DFT results

| Formula | Symmetry | Case | Theory | Result |
|---|---|---|---|---|
| Hf2NbV5S12 | P1 | +3.6% biaxial strain in the (001) plane | DFT-HSE06 | lowest zone-center optical phonon frequency (negative if imaginary) 61.17 cm⁻¹ |
| ZnCu6Si | P-6m2 | - | PET-MAD-S 1.6 (machine-learned potential) | lowest zone-center optical phonon frequency (negative if imaginary) 93.33 cm⁻¹ |
| Pt2NiZn | Cmmm | - | DFT-HSE06 | lowest zone-center optical phonon frequency (negative if imaginary) 51.61 cm⁻¹ |
| CuAlGe2O6 | R3 | 8 GPa | PET-OMat-S (machine-learned potential) | lowest zone-center optical phonon frequency (negative if imaginary) 122.1 cm⁻¹ |
| Ag3PS4 | Pmn21 | +1% biaxial strain in the (100) plane | DFT-PBEsol | lowest zone-center optical phonon frequency (negative if imaginary) 31.97 cm⁻¹ |
| K2BaCd2O4 | C2/m | - | DFT-PBEsol | lowest zone-center optical phonon frequency (negative if imaginary) 69.43 cm⁻¹; mean high-frequency relative permittivity 3.844; n_∞ (orientational average) 1.961 |
| Pt4Ta3Nb | I4/mmm | cell parameters taken from Pt4NbV3 | PET-MAD-S 1.6 (machine-learned potential) | lowest zone-center optical phonon frequency (negative if imaginary) 95.93 cm⁻¹ |
| Sn2TiSiO6 | R3 | - | r²SCAN+rVV10 | lowest zone-center optical phonon frequency (negative if imaginary) 117.4 cm⁻¹ |
| RbNaCdSe2 | I-4m2 | - | PET-OMat-S (machine-learned potential) | lowest zone-center optical phonon frequency (negative if imaginary) 32.91 cm⁻¹ |
| Ta2GaC MAX phase | P63/mmc | - | MACE-MPA-0 (machine-learned potential) | lowest zone-center optical phonon frequency (negative if imaginary) 59.72 cm⁻¹ |
| Pb3SeTe2 | P-3m1 | - | DFT-PBEsol | lowest zone-center optical phonon frequency (negative if imaginary) 44.95 cm⁻¹; direction-averaged lattice contribution to the thermal conductivity at 300 K 1.499 W/(m K); lattice thermal conductivity perpendicular to the c axis at 300 K 1.433 W/(m K); κ_L along the c axis at 300 K 1.632 W/(m K); directionally averaged lattice thermal conductivity at 300 K without isotope scattering 1.503 W/(m K) |
| Rb2HgTe | Fm-3m | - | PET-OMat-S (machine-learned potential) | lowest zone-center optical phonon frequency (negative if imaginary) 31.49 cm⁻¹ |